First-principles data

According to RPBE, Ag at the Σ5 (001) twist grain boundary in fcc Ir (1.35 solute atoms per nm²) (remark: the same calculation in r2SCAN missed its lab check) has a strongest-binding-site segregation energy, relative to the most stable site in bulk Ir (negative if bound) of -0.85 eV.